At the PBEsol on r2SCAN geometries level, the recoil ejection of Cl from the surface of Cl-modified (100) Si (2×1 reconstruction, starting termination of 1 OH + 1 H per dimer, OH on one side of the row only, 1.7 Cl-for-OH substitutions per nm²) (Cl bonded to 1 surface Si atom and 0.10 Å lower than the highest atom, initial velocity along the outward normal, 1.18 nm² supercell, T = 0 K) (remark: the same calculation in r2SCAN missed its lab check on differences between elements' cohesive energies) shows a rigid dissociation energy for loss of neutral Cl (no atoms relaxed) of 4.45 eV.